r²SCAN gives CuAl2 (θ phase) (211) twin boundary with Cl on Cu sites (one solute atom per 0.74 nm²) (remark: not checked against measurements; the solute relaxes over 1 Å off that site) a segregation energy from a substitutional site in bulk CuAl2 (negative if bound) (most stable site) of -0.63 eV.